Calculated properties

* clean β-Si3N4(0001) slab, C atom (bonded to 3 H and C; C-C 1.51 Å) of intact adsorbed GaEt3, coverage 0.67 per nm²: r²SCAN ΔSCF on r²SCAN+rVV10 geometries (remark: not checked against measurements; the surface is metastable, as it has a lower form; partly dissociated, with a bond stretched by over 18%; at best metastable, as a reacted form is lower) C 1s binding energy shift relative to C bonded to 3 H and C in gas-phase GaEt3 0.91 eV, initial-state part of the C 1s shift (relative to C bonded to 3 H and C in gaseous GaEt3) 2.68 eV, final-state (screening) component of the C 1s core-level shift relative to C bonded to 3 H and one C neighbour in gaseous triethylgallium -1.77 eV
* SiO2 on 4H-SiC(0001) and (000-1) (model 4), C atom (bonded to 1 H at 1.07 Å and 3 Si at 1.82 to 1.85 Å; bonded to the added H; 1.5 Å into the 4H-SiC from the interface at the Si face (0001) of 4H-SiC) at a regular C-C bond with added 2 H (charge 0; 0.6 Å into the 4H-SiC from the interface at the Si face (0001) of 4H-SiC) in a stack: HSE06 ΔSCF (remark: atoms' shifts narrowly missed their lab check; one small model of the interface; the named bond stays whole, and another breaks) C 1s BE shift vs. the same atom without the defect -1.01 eV
* TMS-silylated amorphous SiO2 with 2.1 O-SiMe3 and 2.1 OH per nm², C atom (in C5H9N2, which has no bond to the surface; bonded to H and 2 N) of reacted 1,3-dimethylimidazol-2-ylidene (turned into C5H9N2 (with H from the slab, with no bond to the surface)), coverage 0.69 per nm²: HSE06 ΔSCF on r²SCAN+rVV10 geometries (remark: not checked against measurements; one small patch, and a learned potential made the glass; the surface is metastable, as it has a lower form; other products may be lower) C 1s BE shift referenced to C bonded to 2 N in the free 1,3-dimethylimidazol-2-ylidene molecule 2.21 eV
* clean monoclinic ZrO2(001) slab, C atom (in C5H7O2; bonded to H and 2 C) of reacted acetylacetone (enol) (split into C5H7O2 (on Zr) and H (on O)), coverage 0.93 per nm²: HSE06 ΔSCF on r²SCAN+rVV10 geometries (remark: not checked against measurements; the surface is metastable, as it has a lower form; other products may be lower) BE(C 1s) − BE(C 1s of C bonded to H and 2 C in Hacac gas) 0.20 eV
* bare Ta(110) surface, C atom (in C2H5Al; bonded to 3 H and Al) of reacted AlMe2Cl (split into C2H5Al (on Ta), H (on Ta) and Cl (on Ta)), coverage 0.81 per nm²: PBEsol ΔSCF on r²SCAN+rVV10 geometries (remark: not checked against measurements; other products may be lower; a charge-transfer final state, so the main line may lie higher) vacuum-referenced C 1s BE shift (adsorbate-free substrate's work function added) from the vapor-phase Me2AlCl value for C with bonds to 3 H and Al -1.47 eV
* hydroxylated monoclinic HfO2(-111), with 2.3 terminal OH and 2.3 bridging OH per nm², C atom (bonded to 3 H and Si; one of 3 alike) of intact adsorbed SiMe3(NMe2), coverage 0.76 per nm²: r²SCAN ΔSCF on r²SCAN+rVV10 geometries (remark: not checked against measurements) C 1s core-level shift relative to C bonded to 3 H and one Si in gas-phase SiMe3(NMe2) -0.13 eV
* fluorinated bixbyite Y2O3(111), with 3.1 bridging F per nm², C atom (in C3H9Si; bonded to 3 H and Si; C-Si 1.87 Å; one of 2 alike) of reacted SiMe3Cl (split into C3H9Si (on O) and Cl (on Y)), coverage 0.52 per nm²: r²SCAN ΔSCF on r²SCAN+rVV10 geometries (remark: not checked against measurements; other products may be lower) C 1s core-level shift with respect to C bound to 3 H and Si in gaseous trimethylchlorosilane -0.75 eV, initial-state C 1s chemical shift relative to C bonded to 3 H and Si in gaseous chlorotrimethylsilane (SiMe3Cl) 0.19 eV, final-state component of the C 1s XPS shift relative to C with 3 H and Si neighbors in gaseous chlorotrimethylsilane -0.94 eV
* hydroxylated α-Al2O3(0001), with 15.3 bridging OH per nm², C atom (in a molecule with no bond to the surface; bonded to H, C and 2 Co) of intact adsorbed dicobalt hexacarbonyl tert-butylacetylene, coverage 0.73 per nm²: PBEsol ΔSCF on r²SCAN+rVV10 geometries (remark: not checked against measurements) core-level C 1s binding-energy shift (relative to C bonded to H, C and 2 Co in gaseous CCTBA) -1.25 eV
* hydroxylated wurtzite ZnO(0001) (5.6 bridging OH/nm²), C atom (bonded to 2 H, C and Zn, and to Zn of the surface) of intact adsorbed ZnEt2, coverage 0.92 per nm²: r²SCAN ΔSCF on r²SCAN+rVV10 geometries (remark: not checked against measurements; the slab has an unscreened polarization field; at best metastable, as a reacted form is lower; a bond of the surface opens) C 1s chemical shift relative to C bonded to 2 H, C and Zn in gas-phase Zn(C2H5)2 -1.80 eV, initial-state part of the C 1s binding-energy shift relative to C bonded to 2 H, C and Zn in gaseous diethylzinc -0.26 eV, final-state (screening) part of the C 1s shift (relative to C bonded to 2 H, C and Zn in gaseous ZnEt2) -1.54 eV
* clean (110) surface of RuAl, C atom (bonded to H and 2 C, and to Ru of the surface; one of 4 alike) of intact adsorbed (benzene)(1,3-cyclohexadiene)ruthenium, coverage 1.00 per nm²: RPBE ΔSCF on r²SCAN+rVV10 geometries (remark: not checked against measurements; partly dissociated, with a bond stretched by over 18%; at best metastable, as a reacted form is lower) core-level C 1s binding-energy shift (relative to C bonded to H, 2 C and Ru in gaseous Ru(C6H6)(chd), a weighted mean over 8 such atoms, after adding the adsorbate-free surface's work function) -1.26 eV
* clean (10-10) surface of AlN, C atom (bonded to 3 H and C; one of 4 alike) of intact adsorbed Hf(NEtMe)4, coverage 0.59 per nm²: PBEsol ΔSCF on r²SCAN+rVV10 geometries (remark: not checked against measurements; partly dissociated, with a bond stretched by over 18%; at best metastable, as a reacted form is lower) C 1s BE shift referenced to C attached to 3 H and one C in TEMAHf vapor -0.25 eV
* clean (10-10) surface of GaN, C atom (bonded to H, O and 2 C) of intact adsorbed iPrOH, coverage 1.01 per nm²: r²SCAN ΔSCF on r²SCAN+rVV10 geometries (remark: not checked against measurements; at best metastable, as a reacted form is lower) carbon 1s core-level binding-energy shift relative to carbon bonded to H, O and 2 carbon in gaseous 2-propanol -0.50 eV, initial-state part of the C 1s shift (relative to C bonded to H, O and 2 C in gaseous iPrOH) 1.09 eV, final-state (screening) part of the C 1s shift (relative to C bonded to H, O and 2 C in gaseous iPrOH) -1.59 eV
* hydroxylated cubic bixbyite In2O3(111) (3.4 bridging OH/nm²), C atom (in C9H24HfN3; bonded to 3 H and N; C-N 1.45 Å) of the adsorbed product of the step O-H* + Hf(NEtMe)4 → O-Hf(NEtMe)3* + HNEtMe, coverage 0.56 per nm²: PBEsol ΔSCF on r²SCAN+rVV10 geometries (remark: not checked against measurements; the product may have lower forms) core-level C 1s binding-energy shift relative to C bonded to 3 H and N in gaseous Hf(NEtMe)4, a mean over 4 such atoms -1.15 eV
* clean anatase TiO2(101) surface, C atom (bonded to 2 F and 2 C; one of 4 alike) of intact adsorbed octafluorocyclobutane, coverage 0.86 per nm²: PBEsol ΔSCF on r²SCAN+rVV10 geometries (remark: not checked against measurements) core-level C 1s binding-energy shift (relative to C bonded to 2 F and 2 C in gaseous C4F8) -0.78 eV
* Ru(0001), with a full layer of H in fcc hollows, C atom (in C8H22N2Si; bonded to 3 C and N; C-C 1.52 to 1.53 Å, C-N 1.54 Å) of reacted SiH2(NHtBu)2 (turned into C8H23N2Si (with H from the slab, on Ru)), coverage 0.63 per nm²: PBEsol ΔSCF on r²SCAN+rVV10 geometries (remark: not checked against measurements; other products may be lower; the hole is probably overscreened in this small cell; a charge-transfer final state, so the main line may lie higher) core-level C 1s binding-energy shift (relative to C bonded to N and 3 C in gaseous SiH2(NHtBu)2, after adding the adsorbate-free surface's work function) 0.78 eV
* bare Cu(100), C atom (bonded to 3 H and C) of intact adsorbed EtSH, coverage 0.99 per nm²: r²SCAN ΔSCF on r²SCAN+rVV10 geometries (remark: not checked against measurements; the hole is probably overscreened in this small cell) core-level C 1s binding-energy shift (relative to C bonded to 3 H and C in gaseous EtSH, after adding the adsorbate-free surface's work function) -0.71 eV, final-state (screening) part of the C 1s shift (relative to C bonded to 3 H and C in gaseous EtSH, after adding the adsorbate-free surface's work function) -1.90 eV
* bare Pt(111) surface, C atom (in C2H5; bonded to 2 H and C, and to Pt of the surface) of the adsorbed product of the step ZnEt2 → ZnEt* + Et*, coverage 0.94 per nm²: PBEsol ΔSCF on r²SCAN+rVV10 geometries (remark: not checked against measurements; the program warned about the relaxation's electronic state; the product may have lower forms) C 1s core-level shift vs. C bonded to 3 H and C in gaseous DEZ (adsorbate-free surface work function added) -1.34 eV
* bare Rh(111), C atom (in CO; bonded to O, and to 3 Rh of the surface) of reacted Cr(CO)6 (split into C4CrO4 (on Rh) and 2 × CO (on Rh)), coverage 1.01 per nm²: r²SCAN ΔSCF on r²SCAN+rVV10 geometries (remark: not checked against measurements; other products may be lower) C 1s CLS with the bare substrate's work function added, vs. gaseous Cr(CO)6 (C site bonded to O and Cr) -3.19 eV, initial-state part of the C 1s shift (relative to C bonded to O and Cr in gaseous Cr(CO)6, after adding the adsorbate-free surface's work function) -0.33 eV, final-state (screening) part of the C 1s shift (relative to C bonded to O and Cr in gaseous Cr(CO)6, after adding the adsorbate-free surface's work function) -2.86 eV
* pristine hexagonal La2O3(0001), C atom (in C2H5S; bonded to 2 H, C and S) of reacted EtSH (split into C2H5S (on La) and H (on O)), coverage 0.83 per nm²: r²SCAN ΔSCF on r²SCAN+rVV10 geometries (remark: not checked against measurements; other products may be lower; a little less sure, as it converged slowly) C 1s XPS binding-energy shift relative to C bonded to 2 H, C and S in gas-phase C2H5SH -2.04 eV, final-state (screening) part of the C 1s shift (relative to C bonded to 2 H, C and S in gaseous EtSH) -1.44 eV
* clean C54-TiSi2(001), C atom (in C5H5; bonded to H and 2 C, and to Ti of the surface; one of 5 alike) of reacted TiCp(NMe2)3 (split into C6H18N3Ti (on Si and Ti) and C5H5 (on Ti)), coverage 0.64 per nm²: PBEsol ΔSCF on r²SCAN+rVV10 geometries (remark: not checked against measurements; the thin slab distorts; the surface is metastable, as it has a lower form; other products may be lower) core-level C 1s binding-energy shift (relative to C bonded to H, 2 C and Ti in gaseous TiCp(NMe2)3, after adding the adsorbate-free surface's work function) -1.42 eV
* clean (100) surface of TiN, C atom (in C11H10Co2O5; bonded to O and Co; one of 4 alike) of the adsorbed product of the step CCTBA → CO* + C11H10Co2O5* (CCTBA dissociates at its Co-C bond), coverage 0.86 per nm²: PBEsol ΔSCF on r²SCAN+rVV10 geometries (remark: not checked against measurements; the product may have lower forms) core-level C 1s binding-energy shift (relative to C bonded to O and Co in gaseous CCTBA, a mean over 6 such atoms, after adding the adsorbate-free surface's work function) -4.26 eV
* bare Ge(100), with buckled dimers (p(2×2)), C atom (in CH2; bonded to 2 H, and to 2 Ge of the surface) of reacted CH2 (inserted into a surface Ge-Ge bond), coverage 0.78 per nm²: PBEsol ΔSCF on r²SCAN+rVV10 geometries (remark: not checked against measurements; other products may be lower) C 1s XPS peak shift in binding energy, referenced to C with 4 bonded H neighbours in CH4 vapour -2.44 eV
* bare Mo(110) surface, C atom (bonded to H, 2 C and Ru; one of 4 alike) of intact adsorbed Ru(EtCp)2, coverage 0.89 per nm²: r²SCAN ΔSCF on r²SCAN+rVV10 geometries (remark: not checked against measurements; partly dissociated, with a bond stretched by over 18%; a charge-transfer final state, so the main line may lie higher) core-level C 1s binding-energy shift (relative to C bonded to H, 2 C and Ru in gaseous Ru(EtCp)2, a mean over 4 such atoms, after adding the adsorbate-free surface's work function) -0.52 eV, final-state (screening) part of the C 1s shift (relative to C bonded to H, 2 C and Ru in gaseous Ru(EtCp)2, a mean over 4 such atoms, after adding the adsorbate-free surface's work function) -2.05 eV
* (100)-oriented Si0.5Ge0.5 in the 2×1 dimer reconstruction with one chemisorbed Cl at every dimer atom, C atom (in C6H16NSi; bonded to H, N and 2 C; one of 2 alike) of reacted SiH3(NiPr2) (split into C6H16ClNSi (with Cl from the slab, with no bond to the surface) and H (on Ge)), coverage 0.82 per nm²: r²SCAN ΔSCF on r²SCAN+rVV10 geometries (remark: not checked against measurements; one random arrangement of the alloy; other products may be lower) core-level C 1s binding-energy shift (relative to C bonded to H, N and 2 C in gaseous SiH3(NiPr2)) -0.39 eV, initial-state part of the C 1s shift (relative to C bonded to H, N and 2 C in gaseous SiH3(NiPr2)) 0.57 eV, final-state (screening) part of the C 1s shift (relative to C bonded to H, N and 2 C in gaseous SiH3(NiPr2)) -0.96 eV